ScPd2Cu2 (C2/m) / DFT-r2SCAN / mean atoms-in-molecules (AIM) charge on Sc: 1.63 e / mean atoms-in-molecules (AIM) charge on Pd: -0.69 e / mean atoms-in-molecules (AIM) charge on Cu: -0.13 e
Pt2FeHf6 (Amm2) / DFT-r2SCAN / mean atoms-in-molecules (AIM) charge on Hf: 1.13 e / mean atoms-in-molecules (AIM) charge on Fe: -2.09 e / mean atoms-in-molecules (AIM) charge on Pt: -2.33 e
CsSbBr6 (C2/m) / r²SCAN+rVV10 / mean atoms-in-molecules (AIM) charge on Cs: 0.88 e / mean atoms-in-molecules (AIM) charge on Sb: 1.84 e / mean atoms-in-molecules (AIM) charge on Br: -0.45 e
WYCa2O6 (P21/c) / r²SCAN+U / mean atoms-in-molecules (AIM) charge on Ca: 1.60 e / mean atoms-in-molecules (AIM) charge on Y: 2.21 e / mean atoms-in-molecules (AIM) charge on W: 2.87 e / mean atoms-in-molecules (AIM) charge on O: -1.38 e
InZr4AsN2 (P-6m2) / DFT-r2SCAN / mean atoms-in-molecules (AIM) charge on Zr: 1.61 e / mean atoms-in-molecules (AIM) charge on In: -1.00 e / mean atoms-in-molecules (AIM) charge on As: -1.48 e / mean atoms-in-molecules (AIM) charge on N: -1.98 e
indium(III) formate (C3H3InO6) (P63) / r²SCAN+rVV10 / mean atoms-in-molecules (AIM) charge on In: 2.06 e / mean atoms-in-molecules (AIM) charge on H: 0.14 e / mean atoms-in-molecules (AIM) charge on C: 1.69 e / mean atoms-in-molecules (AIM) charge on O: -1.26 e
Tl2Na3CsI6 (C2/m) / r²SCAN+rVV10 / mean atoms-in-molecules (AIM) charge on Cs: 0.79 e / mean atoms-in-molecules (AIM) charge on Na: 0.87 e / mean atoms-in-molecules (AIM) charge on Tl: 0.59 e / mean atoms-in-molecules (AIM) charge on I: -0.77 e
Zr2CrBa3O9 (C2/m) / r²SCAN+U / mean atoms-in-molecules (AIM) charge on Ba: 1.57 e / mean atoms-in-molecules (AIM) charge on Cr: 2.10 e / mean atoms-in-molecules (AIM) charge on Zr: 2.61 e / mean atoms-in-molecules (AIM) charge on O: -1.34 e
AcKPo2 (R-3m) / r²SCAN+rVV10 / mean atoms-in-molecules (AIM) charge on K: 0.79 e / mean atoms-in-molecules (AIM) charge on Ac: 1.86 e / mean atoms-in-molecules (AIM) charge on Po: -1.32 e
IrPb2F8 (C2/m) / DFT-r2SCAN / mean atoms-in-molecules (AIM) charge on Pb: 1.66 e / mean atoms-in-molecules (AIM) charge on Ir: 2.18 e / mean atoms-in-molecules (AIM) charge on F: -0.69 e
AuMn4Ti5 (P4/mmm) / DFT-r2SCAN / mean atoms-in-molecules (AIM) charge on Ti: 1.16 e / mean atoms-in-molecules (AIM) charge on Mn: -1.13 e / mean atoms-in-molecules (AIM) charge on Au: -1.26 e
Ta5Mo4Co (P4/mmm) / DFT-r2SCAN / mean atoms-in-molecules (AIM) charge on Ta: 0.63 e / mean atoms-in-molecules (AIM) charge on Mo: -0.58 e / mean atoms-in-molecules (AIM) charge on Co: -0.87 e
HoPr2K3Te6 (C2/m) / r²SCAN+rVV10 / mean atoms-in-molecules (AIM) charge on K: 0.79 e / mean atoms-in-molecules (AIM) charge on Pr: 1.79 e / mean atoms-in-molecules (AIM) charge on Ho: 1.81 e / mean atoms-in-molecules (AIM) charge on Te: -1.30 e
Au6PdHf (C2/m) / DFT-r2SCAN / mean atoms-in-molecules (AIM) charge on Hf: 1.98 e / mean atoms-in-molecules (AIM) charge on Pd: 0.04 e / mean atoms-in-molecules (AIM) charge on Au: -0.34 e
AuCuV4C2 (P-6m2) / DFT-r2SCAN / mean atoms-in-molecules (AIM) charge on V: 1.28 e / mean atoms-in-molecules (AIM) charge on Cu: -0.66 e / mean atoms-in-molecules (AIM) charge on Au: -0.84 e / mean atoms-in-molecules (AIM) charge on C: -1.82 e
ZnCo5 (P-62m) / DFT-r2SCAN / mean atoms-in-molecules (AIM) charge on Co: -0.02 e / mean atoms-in-molecules (AIM) charge on Zn: 0.09 e